GePb3 (P-4m2) was studied in GGA-PBE, where its volume per atom equals 38.5 Å3/atom.
Within rigid-ion Morse (force field), ZnNi3O4 (R-3m) (+2% biaxial strain in the (0001) plane) is found to have a volume per atom of 9.4 Å3/atom.